DFT-PBEsol predicts that Co₂NiAg (P2₁/m, #11) has a net magnetization of 1.0 μB per atom. MVS predicts that CsLiIrCl₆ (P312, #149) has a net magnetization of 0.1 μB per atom. SCAN+rVV10 predicts that Ca₂VO₄ (I4̄2d, #122) (moments aligned ferromagnetically) has a net magnetization of 0.1 μB per atom. r2SCAN0 gives VGaF₃ (Pm3̄m, #221) (+2% biaxial strain in (001), no Poisson relaxation) a net magnetization of 0.0 μB per atom.